DFT results

Task: estimate the r2SCAN+rVV10 result for PSe3Cl (P21, No. 4).
Answer: effective mass of electrons 0.84 m_0

Task: estimate the r2SCAN+rVV10 result for C24H22ClNO3 (P1, No. 1).
Answer: effective mass of electrons 29.00 m_0

Task: estimate the r2SCAN+U result for SrMnF4 (Cmc21, No. 36).
Answer: effective mass of electrons 0.61 m_0

Q: What does r2SCAN give for Sc2Se2S (C2/m, No. 12)?
A: The effective mass of electrons is 0.48 m_0.

Task: estimate the r2SCAN result for Lu2Te4O11 (C2/c).
Answer: effective mass of electrons 2.40 m_0

Q: What does r2SCAN+rVV10 give for BaMg2P2 (P-3m1)?
A: The effective mass of electrons is 0.43 m_0.

Q: What does r2SCAN give for Sr2Ca2P2O (I4/mmm, No. 139)?
A: The effective mass of electrons is 0.31 m_0.

Q: What does r2SCAN+U give for FeF2 (iron(II) fluoride) (Pbcn, No. 60)?
A: The effective mass of electrons is 0.55 m_0.

Task: estimate the r2SCAN+U result for Tl2MgCrF6 (I4/mmm, No. 139).
Answer: effective mass of electrons 0.58 m_0

Q: What does r2SCAN give for CaPuO2Br (P21/m)?
A: The effective mass of electrons is 5.90 m_0.

Task: estimate the r2SCAN+rVV10 result for Ba6Sn7S20 (C2/c, No. 15).
Answer: effective mass of electrons 1.10 m_0

Q: What does r2SCAN+rVV10 give for TlPbScCl6 (P-31c)?
A: The effective mass of electrons is 8.90 m_0.